Computed values

formula  space group  functional  result
La8Ir4Au  #166  r2SCAN  mean Bader basin volume (La) 32.0 Å³; mean Bader basin volume (Ir) 35.3 Å³; mean Bader basin volume (Au) 38.4 Å³
BaTa4O11  #155  r2SCAN  mean Bader basin volume (Ba) 23.1 Å³; mean Bader basin volume (Ta) 8.9 Å³; mean Bader basin volume (O) 13.4 Å³
ScGa3  #194  r2SCAN  mean Bader basin volume (Sc) 11.8 Å³; mean Bader basin volume (Ga) 18.9 Å³
K2U2ZrSe6  C2/m  r2SCAN+rVV10  mean Bader basin volume (K) 22.0 Å³; mean Bader basin volume (U) 22.0 Å³; mean Bader basin volume (Zr) 14.3 Å³; mean Bader basin volume (Se) 37.9 Å³
Co3RhPt4  #51  r2SCAN  mean Bader basin volume (Co) 10.1 Å³; mean Bader basin volume (Rh) 13.6 Å³; mean Bader basin volume (Pt) 16.6 Å³
BaMo6Se8  R-3  r2SCAN  mean Bader basin volume (Ba) 26.6 Å³; mean Bader basin volume (Mo) 14.4 Å³; mean Bader basin volume (Se) 28.1 Å³
ZrPdAu2  #59  r2SCAN  mean Bader basin volume (Zr) 12.8 Å³; mean Bader basin volume (Pd) 17.4 Å³; mean Bader basin volume (Au) 19.9 Å³
La2Ni9Al16  #71  r2SCAN  mean Bader basin volume (La) 21.1 Å³; mean Bader basin volume (Ni) 24.1 Å³; mean Bader basin volume (Al) 8.9 Å³
Y2CoAl3  #194  r2SCAN  mean Bader basin volume (Y) 16.4 Å³; mean Bader basin volume (Co) 21.9 Å³; mean Bader basin volume (Al) 19.6 Å³
TaW6Mo  P4/mmm  r2SCAN  mean Bader basin volume (Ta) 13.8 Å³; mean Bader basin volume (W) 16.7 Å³; mean Bader basin volume (Mo) 14.8 Å³
α-V4As3  Cmcm  r2SCAN  mean Bader basin volume (V) 11.1 Å³; mean Bader basin volume (As) 21.1 Å³
ScPuI4  P2/m  r2SCAN+rVV10  mean Bader basin volume (Sc) 13.6 Å³; mean Bader basin volume (Pu) 24.1 Å³; mean Bader basin volume (I) 45.5 Å³
Rh2In3  #164  r2SCAN  mean Bader basin volume (Rh) 19.7 Å³; mean Bader basin volume (In) 18.8 Å³
Sc4SiPTe2  P2/m  r2SCAN  mean Bader basin volume (Sc) 11.7 Å³; mean Bader basin volume (Si) 31.1 Å³; mean Bader basin volume (P) 29.6 Å³; mean Bader basin volume (Te) 36.4 Å³
Y12Ge5S28  #1  r2SCAN  mean Bader basin volume (Y) 14.6 Å³; mean Bader basin volume (Ge) 11.6 Å³; mean Bader basin volume (S) 26.3 Å³
Ce2AmN3  #71  r2SCAN  mean Bader basin volume (Ce) 17.7 Å³; mean Bader basin volume (Am) 19.0 Å³; mean Bader basin volume (N) 14.2 Å³
Y4Cu5Zn3  #6  r2SCAN  mean Bader basin volume (Y) 16.1 Å³; mean Bader basin volume (Cu) 19.5 Å³; mean Bader basin volume (Zn) 19.2 Å³
FeRh5Cu2  #139  r2SCAN  mean Bader basin volume (Fe) 9.6 Å³; mean Bader basin volume (Rh) 14.7 Å³; mean Bader basin volume (Cu) 10.9 Å³
Cs2TlMg2F7  #139  r2SCAN  mean Bader basin volume (Cs) 32.0 Å³; mean Bader basin volume (Tl) 23.9 Å³; mean Bader basin volume (Mg) 4.7 Å³; mean Bader basin volume (F) 14.1 Å³
Zr3AuZn3  #44  r2SCAN  mean Bader basin volume (Zr) 16.9 Å³; mean Bader basin volume (Au) 24.0 Å³; mean Bader basin volume (Zn) 18.4 Å³
Y2InSe  #63  r2SCAN+rVV10  mean Bader basin volume (Y) 17.5 Å³; mean Bader basin volume (In) 34.3 Å³; mean Bader basin volume (Se) 33.6 Å³
La2PdPtSi4  #38  r2SCAN  mean Bader basin volume (La) 21.3 Å³; mean Bader basin volume (Pd) 20.5 Å³; mean Bader basin volume (Pt) 24.2 Å³; mean Bader basin volume (Si) 17.6 Å³
YZrCu  #63  r2SCAN  mean Bader basin volume (Y) 17.3 Å³; mean Bader basin volume (Zr) 22.9 Å³; mean Bader basin volume (Cu) 25.2 Å³
Hf3NiPd3As4  #6  r2SCAN  mean Bader basin volume (Hf) 13.7 Å³; mean Bader basin volume (Ni) 13.4 Å³; mean Bader basin volume (Pd) 18.2 Å³; mean Bader basin volume (As) 20.8 Å³